DFT results

## reduced-density amorphous InGaZnO4 (ρ = 4.75 g cm⁻³), In atom (bonded to 5 O; 2.91 Å from the defect) at interstitial H (charge -1; as H on metal; nearest metals Ga at 1.6 Å, In at 2.9 Å, Zn at 2.9 Å, In at 3.1 Å and Zn at 3.1 Å)
DFT (r2SCAN) results
remark: not checked against measurements; a learned potential made the glass; the structure isn't a minimum in HSE06; usually not the lowest form at this charge; includes a lasting rearrangement of the glass; without the cell's charged background, about 0.2 eV higher per unit of positive charge; with the core hole its sign may differ
In 1s binding energy shift in the initial-state approximation, relative to the In mean in the pristine film: -0.40 eV
In 1s binding energy shift in the initial-state approximation, relative to the same atom without the defect: -0.31 eV